First-principles data

Crystal; System; Functional; Remark; Result
V_O near the Al2O3/GaAs(001) interface (As-terminated GaAs); d = 2.2 Å from interface 1 (upper As-terminated GaAs(001)/a-Al2O3 interface) into amorphous Al2O3, coordinated by 4 Al; r2SCAN; "one site in one model; a nearby site is lower; a lower state of another sort isn't counted; includes a wider rearrangement of the stack; not converged with the cell's size; a lower structure may be missing; the same calculation in HSE06 missed its lab check"; E_t − E_v (+2/0), GaAs 0.08 eV
an O vacancy near the interface of HfO2 on GaAs(110); 2.0 Å into the amorphous HfO2 from interface 1, the upper (110) face of GaAs against HfO2, at a site bonded to 3 Hf; r2SCAN; "one site in one model; a lower structure may be missing; the same calculation in HSE06 missed its lab check"; E_t − E_v (+2/+1), GaAs 0.04 eV